Calculated properties

When the C54 TiSi$_2$(001)/TaN(0001) (WC type, Ta-terminated) coincidence interface with P at a substitutional Si site (most stable site, solute coverage 1 atom/1.38 nm², coincidence of 7:19 surface cells, twist angle 4.2°, in-plane strain in TaN of -1.2% and -1.8%, axes ordered a < b < c) is calculated with r2SCAN (remark: an idealized interface, with no sites tried inside the TaN; the host has moments that may be an artifact), the minimum P-Si distance from the solute is 2.35 Å, the minimum P-Ti distance from the solute is 2.40 Å, the minimum P-Ta distance from the solute is 2.51 Å, the Bader charge of the phosphorus solute is -1.45 e and the Voronoi polyhedral volume of the P solute atom is 14.0 Å³.